First-principles data

Calculations on v_Sr in ordered Ba₀.₅Sr₀.₅O in R3̄m (in the growth limit that most favours this defect) with r²SCAN with HSE06 band edges (remark: further charges may be stable) yield a formation energy with Fermi level in mid gap of 0.89 eV. With r²SCAN with HSE06 band edges, we obtain for N on O's site in Sr3Ga2O6 in I4/mmm (site 8g at 0 0.5 0.08, in the growth that favours it most) a formation energy with Fermi level in mid gap of 2.09 eV. Calculations on v_Se in mercury rhodium selenide (HgRh₂Se₄) in Fd3̄m (in the growth limit that most favours this defect) with r²SCAN with HSE06 band edges (remark: further charges may be stable) yield a formation energy with Fermi level in mid gap of 0.85 eV. Calculations on As vacancy in BeSiAsP in Cc (in the growth that favours it most) with r²SCAN with HSE06 band edges yield a formation energy with Fermi level in mid gap of 2.75 eV. Calculations on Mg_La in Cu1 La3 Se7 Si1 in P6₃ (in the growth limit that most favours this defect) with r²SCAN+rVV10 with HSE06 band edges (remark: further charges may be stable) yield a formation energy with Fermi level in mid gap of 0.74 eV. With r²SCAN with HSE06 band edges, we obtain for Hᵢ in lithium tantalum oxide (LiTaO₃) in Pnma (in the growth limit that most favours this defect) a formation energy with Fermi level in mid gap of 0.17 eV. Calculations on Hg on Cd's site in Mg2HgCdSe4 in I-42m (in the growth that favours it most) with r²SCAN+rVV10 with HSE06 band edges yield a formation energy with Fermi level in mid gap of 0.08 eV. Calculations on v_Si in ordered CdSn₀.₅Si₀.₅As₂ in I4̄ (in the growth limit that most favours this defect) with r²SCAN+rVV10 with HSE06 band edges yield a formation energy with Fermi level in mid gap of 1.34 eV. Calculations on O vacancy in V2O3(SeO3)2 in P21/c (site 4e at 0.06 0.54 0.84, in the growth that favours it most) with r²SCAN+rVV10 with HSE06 band edges (remark: further charges may be stable) yield a formation energy with Fermi level in mid gap of 0.76 eV. With r²SCAN+rVV10 with HSE06 band edges, we obtain for Dy_Cd in Al1 As1 Cd1 Se1 in R3m (in the growth limit that most favours this defect) a formation energy with Fermi level in mid gap of 1.41 eV. Calculations on Sb_Sn in stannite Ag₂CdSnS₄ (in the growth limit that most favours this defect) with r²SCAN+rVV10 with HSE06 band edges yield a formation energy with Fermi level in mid gap of 0.60 eV. With r²SCAN+rVV10 with HSE06 band edges, we obtain for Hg on Mg's site in MgHg3Te4 in P-43m (in the growth that favours it most) (remark: Its formation energy is below zero at every Fermi level, so either the crystal takes up this defect in bulk, or a competing phase that would limit it isn't listed) a formation energy with Fermi level in mid gap of -0.11 eV. With r²SCAN+rVV10 with HSE06 band edges, we obtain for Al_Sn in magnesium tin selenide (Mg₄SnSe₆) in Cc (in the growth limit that most favours this defect) a formation energy with Fermi level in mid gap of -0.11 eV. Calculations on Ga_Ti in silver titanium fluoride (Ag₂TiF₆) in P4₂/mnm (in the growth limit that most favours this defect) with r²SCAN with HSE06 band edges (remark: further charges may be stable) yield a formation energy with Fermi level in mid gap of -0.41 eV. With r²SCAN with HSE06 band edges, we obtain for Al on Mg's site in Ag2MgSiSe3S in Cm (in the growth that favours it most) (remark: further charges may be stable) a formation energy with Fermi level in mid gap of 0.74 eV. Calculations on In_Cu in chalcopyrite CuInS₂ (in the growth limit that most favours this defect) with r²SCAN with HSE06 band edges (remark: further charges may be stable) yield a formation energy with Fermi level in mid gap of 0.48 eV. With r²SCAN with HSE06 band edges, we obtain for v_Be in Ag2 Be1 Se4 Si1 in I4̄ (in the growth limit that most favours this defect) (remark: further charges may be stable) a formation energy with Fermi level in mid gap of 0.02 eV. With r²SCAN with HSE06 band edges, we obtain for v_O in B1 F1 Mg2 O3 in Pnma (Wyckoff position 4c at (0.03, 0.25, 0.86), growth conditions giving the defect its lowest formation energy) (remark: further charges may be stable) a formation energy with Fermi level in mid gap of 1.97 eV. With r²SCAN with HSE06 band edges, we obtain for Be_B in B1 Li3 N2 in P2₁/c (in the growth limit that most favours this defect) a formation energy with Fermi level in mid gap of 1.06 eV. Calculations on interstitial Li in α-PbO2-type GeO2 in Pbcn (in the growth that favours it most) with r²SCAN with HSE06 band edges yield a formation energy with Fermi level in mid gap of 0.24 eV. Calculations on v_Ag in Ag2 Cd1 S1 Se3 Si1 in Cm (in the growth limit that most favours this defect) with r²SCAN+rVV10 with HSE06 band edges yield a formation energy with Fermi level in mid gap of -0.09 eV. Calculations on Al vacancy in Ag2InAlO4 in P-3m1 (in equilibrium with the phases into which the crystal would decompose) with r²SCAN with HSE06 band edges (remark: further charges may be stable) yield a formation energy with Fermi level in mid gap of 3.66 eV. With r²SCAN with HSE06 band edges, we obtain for v_S in olivine-type Mg₂SnS₄ (8d site (0.17, 0.5, 0.24), growth conditions most favorable to the defect) (remark: further charges may be stable) a formation energy with Fermi level in mid gap of 1.24 eV. Calculations on Sn on Bi's site in BiGaTeO6 in P312 (in the growth that favours it most) with r²SCAN with HSE06 band edges (remark: further charges may be stable) yield a formation energy with Fermi level in mid gap of 1.95 eV.